DFT results

At the r²SCAN+rVV10 shifted to the HSE06 gap level, (C3H5ON2)(NO3) [Cc, No. 9] shows an a-axis refractive index at 589 nm of 1.53, a real part of the refractive index for E ∥ b at 589 nm of 1.75 and an index of refraction for c-polarized light (589 nm) of 1.84.
At the r²SCAN+U shifted to the HSE06 gap level, Fe2KO8P2 [P2_1/c, No. 14] shows an a-axis refractive index at 589 nm of 1.82, a real part of the refractive index for E ∥ b at 589 nm of 1.84 and a n(589 nm, E ⊥ ab) of 1.84.
At the r²SCAN shifted to the HSE06 gap level, AcRhPuO6 [P312] shows a refractive index for 589 nm light polarised normal to the c axis of 2.68 and an index of refraction for c-polarized light (589 nm) of 2.34.
According to r²SCAN+U shifted to the HSE06 gap, F6FeHg [P-1, No. 2] has a refractive index at 589 nm in a direction 53° from the a axis of 1.76, a refractive index at 589 nm at 28° to the c axis of 2.08 and a refractive index at 589 nm in a direction 44° from the a axis of 2.37.
According to r²SCAN shifted to the HSE06 gap+SOC, BiClO3Ti [C2/m, No. 12] has a refractive index at 589 nm at 34° to the c axis of 2.31, a real part of the refractive index for E ∥ b at 589 nm of 2.44 and a refractive index at 589 nm in a direction 15° from the a axis of 2.48.
At the r²SCAN+rVV10 shifted to the HSE06 gap level, Rb5LiO2Se [P4/mmm] shows a refractive index for 589 nm light polarised normal to the c axis of 1.87 and an index of refraction for c-polarized light (589 nm) of 1.83.
According to r²SCAN+U shifted to the HSE06 gap, Co2Mn3O8 [Pmn2_1, No. 31] has an a-axis refractive index at 589 nm of 2.82, a real part of the refractive index for E ∥ b at 589 nm of 2.89 and an index of refraction for c-polarized light (589 nm) of 2.63.
According to r²SCAN+U+rVV10 shifted to the HSE06 gap, Cl8Fe2KTl [C2/m, No. 12] has a refractive index at 589 nm in a direction 19° from the a axis of 1.82, a real part of the refractive index for E ∥ b at 589 nm of 1.86 and a refractive index at 589 nm at 18° to the c axis of 1.90.
According to r²SCAN+rVV10 shifted to the HSE06 gap, CsScCl2F2 [P4/mmm] has a refractive index for 589 nm light polarised normal to the c axis of 1.61 and an index of refraction for c-polarized light (589 nm) of 1.72.
According to r²SCAN+rVV10 shifted to the HSE06 gap, K2ZrTeS2 [Cmcm] has an a-axis refractive index at 589 nm of 2.38, a real part of the refractive index for E ∥ b at 589 nm of 2.72 and an index of refraction for c-polarized light (589 nm) of 2.64.
According to r²SCAN+rVV10 shifted to the HSE06 gap, CsAg2Br2Cl [Cmcm] has an a-axis refractive index at 589 nm of 1.91, a real part of the refractive index for E ∥ b at 589 nm of 1.90 and an index of refraction for c-polarized light (589 nm) of 1.91.
According to r²SCAN+rVV10 shifted to the HSE06 gap, NH4Y(C2O4)(SO4)·H2O [P2_1/c, No. 14] has an a-axis refractive index at 589 nm of 1.65, a real part of the refractive index for E ∥ b at 589 nm of 1.66 and a n(589 nm, E ⊥ ab) of 1.68.
According to r²SCAN+U shifted to the HSE06 gap, Ca2CrTaO6 [C2/m] has a refractive index at 589 nm nearly normal to the ac plane of 2.11, a refractive index (589 nm, nearly ⊥ bc plane) of 2.11 and a refractive index at 589 nm at 10° to the c axis of 2.13.
According to r²SCAN shifted to the HSE06 gap, Tl2ErF5 [Immm] has an a-axis refractive index at 589 nm of 1.70, a real part of the refractive index for E ∥ b at 589 nm of 1.71 and an index of refraction for c-polarized light (589 nm) of 1.80.
At the r²SCAN+rVV10 shifted to the HSE06 gap level, MnS6Ti2 [C2/m, No. 12] shows a refractive index at 589 nm at 12° to the c axis of 3.47, a refractive index at 589 nm in a direction 29° from the a axis of 4.16 and a real part of the refractive index for E ∥ b at 589 nm of 4.13.
According to r²SCAN+rVV10 shifted to the HSE06 gap, Pb4TeSe3 [Cmmm] has an a-axis refractive index at 589 nm of 6.02, a real part of the refractive index for E ∥ b at 589 nm of 6.03 and an index of refraction for c-polarized light (589 nm) of 6.07.